Calculated properties

With r2SCAN, we obtain for SmCu2Sn2 (space group No. 129) (remark: 4f moments left out) a net magnetic moment μ of 0.00 μB per atom.
With AFQMC on the volume (with the RPA's size correction), we obtain for Ba2SeO5 (space group No. 42) an AFQMC atomic volume of 17.13 A^3/atom, an AFQMC volume correction of -2.2 % and a bulk modulus K calculated with AFQMC of 45.1 GPa.
With r2SCAN, we obtain for Ba3Al2O5F2 (space group No. 139) a mass density of 5.76 g/cm^3, a decomposition energy ΔEd (compound minus competing phases) of 101 meV/atom and a crystal binding energy relative to isolated atoms of 5.81 eV atom⁻¹.
Calculations on the (310) surface of TeSe2 (space group C2) with r²SCAN+rVV10 yield an E_surf of 0.26 J/m^2.
Calculations on CuPN2 (space group No. 122) with r²SCAN+rVV10 yield a net magnetic moment μ of 0.00 μB per atom.
Calculations on perovskite HoCrO3 with r2SCAN yield a mean atomic volume of 10.8 A^3/atom.
With r2SCAN, we obtain for Y2Fe2Cl (space group No. 194) (remark: the magnetic order is undecided) a net magnetic moment μ of 0.38 μB per atom.
Experimentally, WSi2 (I4/mmm) has a bulk modulus of 222 GPa. Calculations on α-WSi2 with the RPA on the bulk modulus (on r²SCAN's orbitals) yield a bulk modulus K calculated within the RPA of 229 GPa.
With r2SCAN, we obtain for anti-Ruddlesden-Popper Ca4P2O a mass density of 2.61 g/cm^3, a decomposition energy ΔEd (compound minus competing phases) of -34 meV/atom and a crystal binding energy relative to isolated atoms of 4.47 eV atom⁻¹.
Calculations on a (30-32)-oriented surface of HfRhGa (space group No. 189) with r2SCAN yield a work function Φ of 4.19 eV.
Calculations on Mg2BN2Br (space group No. 15) with diffusion Monte Carlo on cohesion (with LDA's fixed nodes) yield a cohesive energy E_coh from diffusion quantum Monte Carlo of 4.63 eV atom⁻¹.
With r²SCAN+rVV10, we obtain for Cr3SeI4Cl3 (space group P3m1) a mass density of 4.53 g/cm^3, a decomposition energy ΔEd (compound minus competing phases) of 42 meV/atom and a crystal binding energy relative to isolated atoms of 3.13 eV atom⁻¹.